First-principles data

We ran r²SCAN with semicore states on an O atom (bonded to 1 In and 3 Zn at 1.95 to 2.16 Å) in amorphous In-Zn-O with In:Zn = 1:2 (defect-free, quenched sample 5) (remark: such values missed their lab check; a learned potential made the glass) and found that its ¹⁷O quadrupolar coupling constant C_Q is 2.86 MHz.